| crystal | space group | functional | result |
|---|---|---|---|
| Au6Ga2Sb | C2/m | r²SCAN | reflectance at 450 nm 71 %; reflectance at 550 nm 76 %; reflectance at 633 nm 78 %; reflectance at 650 nm 78 % |
| Ba3Fe2O8 | C2/m | r²SCAN+U | band gap pressure coefficient -9.6 meV/GPa; calculated ∂Eg/∂(ln V) 0.70 eV; calculated derivative of the smallest direct gap with respect to ln V 0.10 eV; volume dependence of the magnetic moment, ∂ln m/∂ln V 0.16; bulk modulus −V(∂P/∂V) 73.8 GPa |
| HfZr2Bi | I-4 | r²SCAN | calculated energy gap including spin-orbit interaction 0.00 eV |
| Sc2MgPd2 | Immm | r²SCAN | electronic DOS at the Fermi energy 0.74 per eV per atom |
| Na2ZnB6O11 | C2/c | r²SCAN + SOC | spin-orbit-induced spin splitting in the valence band 0.00 meV; k-linear spin-splitting coefficient of the valence band 0.00 eV Å; spin splitting ΔCB 0.00 meV; conduction-band spin-splitting constant α 0.00 eV Å |
| CsCu3Zn2V2O10Cl | C2 | r²SCAN | E_f -1.77 eV atom⁻¹ |
| Mg5MnAg6 | Immm | r²SCAN | n(Mn 3d) per atom summed over filled states 5.5; DOS-weighted average of E − EF over occupied Mn 3d states -3.62 eV; n(Ag 4d) per atom summed over filled states 9.9; DOS-weighted average of E − EF over occupied Ag 4d states -5.37 eV |
| PtAuGa2 | C2/m | r²SCAN | reflectance at 450 nm 56 %; reflectance at 550 nm 58 %; reflectance at 633 nm 59 %; reflectance at 650 nm 58 % |